Computed values

Q: What does r2SCAN with HSE06 band edges give for Mg_In in ZnInPS [R3m, No. 160]?
A: The transition level above valence band (0/-1) is 0.05 eV and the transition level below conduction band (0/-1) is 1.64 eV.

Q: What does DFT (r2SCAN) give for the TmCo3B2 (0001) surface [P6/mmm, No. 191] (terminated by 3 Co over TmB2)?
A: The work function is 4.6 eV.

Task: estimate the r2SCAN with HSE06 band edges result for H_i in yttrium oxyfluoride [Pnma, No. 62] (defect formation energy minimized over growth conditions).
Answer: formation energy with Fermi level in mid gap 1.65 eV

Q: What does DD-RSH-CAM give for H_i in olivine-type calcium thiosilicate?
A: The transition level above valence band (+1/-1) is 3.07 eV and the transition level below conduction band (+1/-1) is 2.22 eV.

Q: What does DFT (r2SCAN) give for diffusion of tungsten-site silicon via tungsten vacancies in bcc tungsten [Im-3m, No. 229]?
A: The migration barrier (in all three dimensions) is 2.05 eV, the top of the highest hop in which the guest moves is 0.37 eV, the activation energy of diffusion is 5.32 eV, the vacancy formation energy is 3.67 eV and the solute-vacancy binding energy (positive if they attract) is 0.40 eV.
Measurements on W (phase not stated) find an activation energy of diffusion of 3.34 eV (for Si, 1773 to 2273 K, evaporation from silicided ribbons).

Task: estimate the r2SCAN with HSE06 band edges result for S on F's site in KBi4F13 [I-4] (site 8g at 0.12 0.77 0.28, in the growth that favours it most) (remark: further charges may be stable).
Answer: formation energy with Fermi level in mid gap 1.61 eV

Task: estimate the hybrid DFT (HSE06) result for the (V_Al–Si_Al) defect complex in theta-alumina.
Answer: net spin moment (charge -2) 0 μB

Q: What does r2SCAN with HSE06 band edges give for CaMg2As2 [P-3m1, No. 164]?
A: The p type limit above valence band is -0.46 eV and the n type limit below conduction band is -0.18 eV.